[B3LYP-D4/C-PCM] first intermediate in the aqueous cleavage of the Si-Si bond of SiH(OH)2-SiH3 (a cluster model of silicon) by HF with H3O⁺, 3 further explicit waters, etchant at 1 mol/L, its parts already together, associative path; at this point: adduct: Si(central)–Si(leaving) bond length = 2.359 Å, silicon–fluorine distance in the new bond = 1.758 Å, angle subtended at the central atom by the added group and the leaving group = 92 degrees
[B3LYP-D4/C-PCM] second intermediate on the aqueous OH⁻ pathway for breaking the Si-Si bond of the SiH(SiH3)2-SiH3 silicon cluster, 4 further explicit waters, etchant at 1 mol/L, associative path; at this point: with the bond broken and a new group on the center: Si(central)–Si(leaving) bond length = 4.131 Å, silicon–oxygen distance in the new bond = 1.670 Å, angle subtended at the central atom by the added group and the leaving group = 45 degrees
[B3LYP-D4/C-PCM] first transition state in the aqueous oxidation of the Si-Si bond of SiF3-SiH(SiH3)2 (a cluster model of silicon) by peracetic acid, 3 further explicit waters, etchant at 1 mol/L, multistep oxidation; at this point: Si-O forms and H transfer: Si(central)–Si(leaving) bond length = 2.332 Å, imaginary frequency magnitude = 372 cm-1, forming Si–O bond distance = 2.130 Å, angle between the forming bond and the leaving-group bond = 88 degrees
[B3LYP-D4/C-PCM] intermediate in the aqueous oxidation of the Si-Si bond of SiHF2-SiH3 (a cluster model of silicon) by H2O2 with HF, 3 further explicit waters, etchant at 1 mol/L, its parts already together, multistep oxidation; at this point: adduct: Si(central)–Si(leaving) bond length = 2.353 Å, silicon–oxygen distance in the new bond = 1.900 Å, angle subtended at the central atom by the added group and the leaving group = 91 degrees